| Crystal | System | Method | Remark | Result |
|---|---|---|---|---|
| amorphous Al0.8La0.2O1.5 on monolayer WSe2 | - | r²SCAN with hybrid band edges | a learned potential made the glass; this method failed its lab check | conduction band offset (Al0.8La0.2O1.5 relative to WSe2) 1.882 eV; valence band offset (WSe2 relative to Al0.8La0.2O1.5) 3.079 eV |
| zirconia(111) [Fm-3m] (distorted by relaxation)/rhodium(111) [Fm-3m] junction | - | r²SCAN+rVV10 | it rests on a soft mode; this method missed its lab check | film's through-thickness static dielectric constant κ 35.8 |
| platinum silicide (100) [Pnma]/barium titanate (100) [P4mm] junction | - | r²SCAN+rVV10 | - | shortest nearest-neighbour distance across the interface 1.67 Å; interface dipole 0.72 eV |
| lead sulfide (111) [Fm-3m]/yttrium oxyfluoride (0001) [R-3m] heterojunction | - | r²SCAN+rVV10 with HSE06 band edges | - | valence band offset (PbS relative to YOF) 3.50 eV |
| GaSb0.875As0.125/indium arsenide heterojunction, pseudomorphic on In0.75Al0.25As(110) | - | HSE06 with spin–orbit coupling | - | conduction band offset (InAs relative to GaSb0.875As0.125) -0.828 eV; valence band offset (GaSb0.875As0.125 relative to InAs) 0.547 eV; computed band gap of GaSb0.875As0.125 0.642 eV; computed band gap of InAs 0.361 eV |
| film of amorphous Hf0.5Sr0.5O1.29N0.14 on gallium nitride | - | r²SCAN with hybrid band edges | a learned potential made the glass; this method failed a lab check: barrier for electrons | conduction band offset (Hf0.5Sr0.5O1.29N0.14 relative to GaN) 1.959 eV |
| zirconium replacing nickel at the NiSi0.5Ge0.5(010)-on-Si0.5Ge0.5(001) interface | 1.62×10¹⁴ per cm² | DFT (r2SCAN) | another sort of site lies lower; a lone dopant may differ; an idealized interface; this method failed its lab check | ΦBn 0.39 eV; φB,p 0.21 eV |
| ditantalum silicide/silicon(100) Schottky junction, with Hf segregated at the interface | - | r²SCAN with HSE06 band edges | this method failed its lab check | n-type SBH 0.28 eV; p-type SBH 0.84 eV |
| Zr5Al3C(10-10) [P63/mcm] contact on calcium stannate (001) [Pnma] | - | r²SCAN+rVV10 with HSE06 band edges | this method failed a lab check: a barrier's change between two metals on one substrate | n-type SBH 0.05 eV; p-type SBH 4.15 eV |
| VFeSb(100) [F-43m]/CZTSe(100) [I-4] heterojunction | - | r²SCAN+rVV10 with HSE06 band edges | - | valence band offset (VFeSb relative to Cu2ZnSnSe4) -0.08 eV; conduction band offset (VFeSb relative to Cu2ZnSnSe4) 0.60 eV |
| ScZn/SiGe(100) Schottky junction | - | r²SCAN with HSE06 band edges | this method failed its lab check | n-type SBH 0.28 eV; p-type SBH 0.75 eV |
| vanadium phosphide (10-10) [P63/mmc]/vanadium diboride (10-12) [P6/mmm] junction | - | r²SCAN+rVV10 | - | work of separation 4.72 J m-2; shortest nearest-neighbour distance across the interface 1.94 Å; contact potential Vc 1.08 eV |
| P63/mmc Tl(10-10) on I4/mmm Ba2HfS4(001) | - | r²SCAN+rVV10 with HSE06 band edges | this method failed a lab check: a barrier's change between two metals on one substrate | n-type SBH -0.02 eV; p-type SBH 1.65 eV |
| palladium diselenide (001) [Pbca]/V2Se9(110) [C2/c] heterojunction | - | r²SCAN+rVV10 with HSE06 band edges | - | valence band offset (PdSe2 relative to V2Se9) 0.35 eV |
| I4/mmm ZrH2(112) on P213 RuSi(100) | - | r²SCAN+rVV10 | this method failed a lab check: work of separation | work of separation 3.03 J m-2 |
| CuAl2 on Si(111) | - | DFT (r2SCAN) | - | specific interface energy γi 0.91 J m-2 |
| Ti2Ga3/diamond(111) Schottky junction | - | r²SCAN with HSE06 band edges | this method failed its lab check | n-type SBH 3.95 eV; p-type SBH 1.35 eV |
| P63/mmc La(0001) on Cmce FeSi2(110) | - | r²SCAN+rVV10 | - | shortest nearest-neighbour distance across the interface 2.92 Å; interface dipole -1.55 eV |
| copper zinc germanium selenide (001) [I-42m]/AlInP2(001) [P-4m2] [zincblende (100)] heterojunction | - | r²SCAN+rVV10 with HSE06 band edges | - | valence band offset (Cu2ZnGeSe4 relative to AlInP2) -0.34 eV; conduction band offset (Cu2ZnGeSe4 relative to AlInP2) -1.73 eV |
| lithium(110) on top of ditungsten carbide (111) | - | r²SCAN+rVV10 | - | work of separation 2.53 J m-2; work of adhesion (limited to the metal's work of cohesion) 1.10 J m-2; contact angle θ 0 °; interface distance d_int 1.45 Å |
| cadmium sulfide (100) [F-43m]/Mg2NF(001) [I41/amd] heterojunction | - | r²SCAN+rVV10 with HSE06 band edges | - | valence band offset (CdS relative to Mg2NF) -0.57 eV; conduction band offset (CdS relative to Mg2NF) -2.13 eV |
| yttrium indium oxide/LaLu0.5Sc0.5O3 heterojunction, pseudomorphic on KNbO3(001) | - | a dielectric-dependent hybrid with spin–orbit coupling | this method failed a lab check: barrier for electrons | conduction band offset (LaLu0.5Sc0.5O3 relative to YInO3) 1.695 eV |
| LaPt5/SiGe(100) Schottky junction | - | r²SCAN with HSE06 band edges | this method failed its lab check | n-type SBH 0.76 eV; p-type SBH 0.27 eV |
| Cmcm SnSe(010) on F-43m BeSe(110) | - | r²SCAN+rVV10 | - | work of separation 0.25 J m-2; shortest nearest-neighbour distance across the interface 3.45 Å; interface dipole 0.04 eV |
| TiW(100) [Fd-3m] [bcc (100)]/barium titanate (100) [P4mm] junction | - | r²SCAN+rVV10 | this method failed a lab check: work of separation | work of separation 2.84 J m-2 |
| scandium arsenide (100) [Fm-3m]/cesium dichloroiodide (11-20) [R-3m] junction | - | r²SCAN+rVV10 | this method failed a lab check: work of separation | work of separation 0.74 J m-2 |
| tantalum diboride (10-11) [P6/mmm]/tellurium(10-10) [P3121] junction | - | r²SCAN+rVV10 | this method failed a lab check: work of separation | work of separation 1.11 J m-2 |
| platinum manganese (001) [P4/mmm]/barium titanate (100) [Amm2] junction | - | r²SCAN+rVV10 | this method failed a lab check: work of separation | work of separation 2.47 J m-2 |
| P42/nmc HfO2(001), distorted by relaxation, on Im-3m Mo(100) | - | r²SCAN+rVV10 | an idealized interface; this method failed its lab check | inverse interface capacitance 1/Ci (ions frozen) -1.1 m²/F; extra SiO₂-equivalent thickness with electronic screening only -0.4 Å |
| Ni3Co/amorphous silica stack | - | r²SCAN with HSE06 band edges | a learned potential made the glass; doubtful | p-type SBH 4.836 eV |
| Si0.78125Ge0.09375Sn0.125/Si0.625Ge0.25Sn0.125 heterojunction, pseudomorphic on Si0.25Ge0.75(001) | - | HSE06 with spin–orbit coupling | - | valence band offset (Si0.78125Ge0.09375Sn0.125 relative to Si0.625Ge0.25Sn0.125) -0.147 eV; computed band gap of Si0.625Ge0.25Sn0.125 0.818 eV |
| largely disordered Al3Ni/amorphous alumina stack | - | r²SCAN with HSE06 band edges | a learned potential made the glass; doubtful | p-type SBH 4.929 eV |